DFT (r2SCAN) predicts that BaNiN3 [C2/m] has an energy above the convex hull of 55 meV per atom, a crystal binding energy relative to isolated atoms of 4.57 eV/atom and a density ρ of 4.12 g/cm3.

DFT (r2SCAN) gives Ag2Cu2La3 [C2/m] a single-crystal elastic constant C46 of 1.0 GPa.

r2SCAN+rVV10 gives PaCa2NaSe4 [P2/m] a Pa–Se nearest-neighbor distance of 2.91 Å, a Ca–Se nearest-neighbor distance of 2.93 Å and a Na–Se nearest-neighbor distance of 2.95 Å.

r2SCAN+rVV10 predicts that La6PSe2S3 [C2/m] has an Im ε_inter at ħω = 3 eV of 3.5 and an Im ε_inter at ħω = 5 eV of 5.4.